Computed values

| Crystal | Symmetry | Method | Magnetic moment per atom [μB/atom] |
|---|---|---|---|
| cubic ScCo2 | No. 227 | GGA-PBE | 0.59 |